ZnSe (zinc monoselenide), Sc_Zn center, charge +1, atom: Se with 3 Zn at 2.50 Å and 1 Sc at 2.56 Å, 2.6 Å from the defect by PBEsol ΔSCF on r2SCAN geometries (remark: such values missed their lab check, which had only other elements) -> core-level Se 3d binding-energy shift (relative to the perfect crystal) 0.39 eV
GaAs (gallium monoarsenide), (Mg_Ga–Se_As) defect complex, charge 0, atom: Se with 3 Ga at 2.52 to 2.53 Å and 1 Mg at 2.59 Å, part of the defect by PBEsol ΔSCF on r2SCAN geometries (remark: such values missed their lab check, which had only other elements; one k-point can split like atoms by about 0.3 eV) -> core-level Se 3d binding-energy shift (relative to Se on As's site at charge +1) -0.37 eV